Computed values

crystal	symmetry	system	theory	remark	result
sublimation Zn4(C5H9O2)4(Et)4(s) → Zn4(C5H9O2)4(Et)4(g) (C5H9O2 has SMILES [O-]CC1CCCO1)	-	I41/a molecular crystal with 2 formula units in the primitive unit cell	rev-vdW-DF2	this method missed its lab check on differences between like compounds	zero-point energy contribution to the sublimation enthalpy -1.4 kJ/mol
HfO2	P42/nmc	cleavage on the (100) plane, tetragonal structure, cut between atomic planes 1.79 Å apart, with Hf and O outermost on both sides	r2SCAN	on a k-mesh that may miss the band edges	calculated Eg (rigid opening δ = 0.15 Å) 5.05 eV; calculated Eg (rigid opening δ = 0.3 Å) 4.81 eV; calculated Eg (rigid opening δ = 0.45 Å) 4.58 eV; calculated Eg (rigid opening δ = 0.6 Å) 4.38 eV; calculated Eg (rigid opening δ = 0.8 Å) 4.16 eV; calculated Eg (rigid opening δ = 1.05 Å) 3.96 eV